Computed values

Within r2SCAN+rVV10, Tl₂GeOS₂ (P1̄) is found to have a 4p orbital population per Ge atom (occupied states) of 1.2, a centre of gravity of the occupied Ge 4p states with respect to the top of the valence band of -4.36 eV, a 2p orbital population per O atom (occupied states) of 4.9, a centre of gravity of the occupied O 2p states with respect to the top of the valence band of -3.69 eV, a 3p orbital population per S atom (occupied states) of 4.6 and a centre of gravity of the occupied S 3p states with respect to the top of the valence band of -2.06 eV.
Ba3Pt8Cu (R3m) was studied in r2SCAN, where its 5p orbital population per Ba atom (occupied states) equals 6.0, its occupied Ba 5p band center relative to the Fermi level equals -13.02 eV, its 5d orbital population per Pt atom (occupied states) equals 9.1, its occupied Pt 5d band center relative to the Fermi level equals -2.89 eV, its 3d orbital population per Cu atom (occupied states) equals 9.9 and its occupied Cu 3d band center relative to the Fermi level equals -1.95 eV.
YAg₅Te₄ (Immm) was studied in r2SCAN+rVV10, where its 4d orbital population per Ag atom (occupied states) equals 9.9, its centre of gravity of the occupied Ag 4d states with respect to the top of the valence band equals -4.62 eV, its 4d orbital population per Y atom (occupied states) equals 1.8, its 5s orbital population per Te atom (occupied states) equals 1.8, its centre of gravity of the occupied Te 5s states with respect to the top of the valence band equals -11.85 eV and its 5p orbital population per Te atom (occupied states) equals 4.8.
Within r2SCAN, Ca₃Th₂ZrP₆ (C2/m) is found to have a 6d orbital population per Th atom (occupied states) of 2.5, a 5f orbital population per Th atom (occupied states) of 0.6, a centre of gravity of the occupied Th 5f states with respect to the top of the valence band of -1.20 eV, a 4d orbital population per Zr atom (occupied states) of 2.7, a 3p orbital population per P atom (occupied states) of 4.2 and a centre of gravity of the occupied P 3p states with respect to the top of the valence band of -1.77 eV.